Calculated properties

When ordered Hf$_{0.25}$Zr$_{0.75}$Au$_{2}$ (Immm, #71) is calculated with r2SCAN, the lowest zone-center optical phonon frequency (negative if imaginary) is 40.06 cm^-1.
When L12 Pt3Ag (Pm-3m) (-1.6% uniaxial strain along [001]) is calculated with WC (remark: doubtful), the DOS within ~0.2 eV of E$_{F}$ is 0.935 states/eV per atom.
When PbB2HfSe6 (R-3) is calculated with SCAN+rVV10, the ΔE$_{f}$ is -0.49 eV per atom.
We ran PBEsol on Mg1 O5 Zr2 (Cmcm, #63) and found that its ε$_{∞}$ (isotropic average) is 4.017 and its long-wavelength refractive index n$_{∞}$ averaged over polarisation directions is 2.004.